DFT results

- Fe4Co3Pt (space group P4/mmm, #123): r2SCAN+rVV10 net magnetic moment μ 2.31 Bohr magnetons per atom
- Mn3CuAu2Sn2 (space group Amm2): rSCAN net magnetic moment μ 1.45 Bohr magnetons per atom